Calculated properties

[PBE] BC₂N [No. 25], +1.5% uniaxial strain along [010]: a = 2.538 Å, cell length b = 2.605 Å, c-axis lattice parameter = 3.637 Å, theoretical density = 3.373 g/cm³, avg. NN distance rNN = 1.551 Å, shortest C–neighbor distance in the first coordination shell = 1.527 Å
[r²SCAN] La₂AgZnSb₄ [No. 115]: a = 4.438 Å, c-axis lattice parameter = 10.83 Å, theoretical density = 7.298 g/cm³, avg. NN distance rNN = 3.038 Å, shortest La–neighbor distance in the first coordination shell = 3.343 Å, largest La–ligand distance in the first coordination shell = 3.665 Å
[PBEsol] GaAlB2N4 [P3m1], -3% biaxial strain in the (0001) plane: a = 2.770 Å, c-axis lattice parameter = 19.11 Å, theoretical density = 4.560 g/cm³, avg. NN distance rNN = 1.661 Å, shortest Al–neighbor distance in the first coordination shell = 1.778 Å, largest Al–ligand distance in the first coordination shell = 1.890 Å
[PBEsol] TiRu₂Al [No. 123], +2% uniaxial strain along [001]: a = 3.003 Å, c-axis lattice parameter = 6.117 Å, theoretical density = 8.336 g/cm³, avg. NN distance rNN = 2.614 Å, shortest Ti–neighbor distance in the first coordination shell = 2.622 Å, largest Ti–ligand distance in the first coordination shell = 2.622 Å
[LDA] Ag₂PbSnO₄ [No. 164], at 4 GPa: a = 3.350 Å, c-axis lattice parameter = 12.64 Å, theoretical density = 8.187 g/cm³, avg. NN distance rNN = 2.068 Å, average Sn-site bond length (6 nearest neighbors) = 2.180 Å
[PBEsol] B1 SrSe: a = 6.195 Å, theoretical density = 4.653 g/cm³, avg. NN distance rNN = 3.098 Å, shortest Sr–neighbor distance in the first coordination shell = 3.098 Å, largest Sr–ligand distance in the first coordination shell = 3.098 Å; vs experiment: a = 6.246 Å (rock salt), density = 4.54 g/cm³
[PBEsol] CaF₂ [No. 225]: a = 5.426 Å, theoretical density = 3.245 g/cm³, avg. NN distance rNN = 2.350 Å, shortest F–neighbor distance in the first coordination shell = 2.350 Å, largest F–ligand distance in the first coordination shell = 2.350 Å; vs experiment: a = 5.45 Å, density = 3.18 g/cm³ (cubic, 293 K)
[PBEsol] Mg₂Pb₃S₄Se [No. 44], +1% biaxial strain in the (001) plane: a = 3.998 Å, cell length b = 5.841 Å, c-axis lattice parameter = 20.12 Å, theoretical density = 6.201 g/cm³, avg. NN distance rNN = 2.744 Å, shortest Pb–neighbor distance in the first coordination shell = 2.813 Å
[PBEsol] ordered SrZr₀.₅Ti₀.₅O₃ [No. 123]: a = 4.029 Å, c-axis lattice parameter = 7.990 Å, theoretical density = 5.253 g/cm³, avg. NN distance rNN = 2.130 Å
[r²SCAN] Ti₃MoCN [No. 44]: a = 4.159 Å, cell length b = 4.253 Å, c-axis lattice parameter = 8.722 Å, theoretical density = 5.716 g/cm³, avg. NN distance rNN = 2.041 Å, shortest N–neighbor distance in the first coordination shell = 2.049 Å
[PBE+D3(BJ)] ordered SnS₁.₇₅Se₀.₂₅ [No. 6], +1.5% uniaxial strain along [100]: a = 6.481 Å, cell length b = 3.677 Å, c-axis lattice parameter = 11.63 Å, theoretical density = 4.663 g/cm³, avg. NN distance rNN = 2.595 Å, shortest Sn–neighbor distance in the first coordination shell = 2.584 Å
[PBE] Co₃Cd₃Al₇ [No. 194]: a = 7.907 Å, c-axis lattice parameter = 7.613 Å